the reaction CCHC(O)CHCCHC* → CCHCCHCO* + CHC* on Ru(0001) by optB88-vdW//rev-vdW-DF2 (remark: the same calculation in rev-vdW-DF2 missed its lab check) => forward activation barrier from the adsorbed reactant 1.19 eV
the reaction MoCp(CO)2(NO)* → MoCp(CO)(NO)* + CO* on Mo(110) precovered with 11.4 H per nm², 1.75 nm² cell by optB88-vdW//rev-vdW-DF2 (remark: the same calculation in rev-vdW-DF2 missed its lab check on clean surfaces' barriers; an adsorbed state may be short-lived; the barrier may be too high, as the path starts above the reactants' lowest state) => forward activation barrier from the adsorbed reactant 1.14 eV